[PBEsol] Cl diffusing along the (11-22)[1-100] STGB of hcp Ru (remark: the same calculation in r2SCAN missed its lab check): segregation energy from its most stable site in bulk Ru (negative if bound) = -0.88 eV